Simulation summary

TaTlCsSI5 [Imm2, No. 44] by DFT (PBEsol) -> formation enthalpy -0.94 eV per atom
Cd3HgS3Te [R3m, No. 160] by hybrid DFT (HSE06) (remark: doubtful: it includes the strain energy of another functional's geometry) -> formation enthalpy -0.60 eV per atom